Computed values

compound, symmetry, system, theory, substitution energy [eV]
ordered Ge0.7Si0.3, "Cm, #8", "As substitutional on Si (site 1 of 3), 1/9 substitution", MACE-MPA-0 (machine-learned potential), 0.02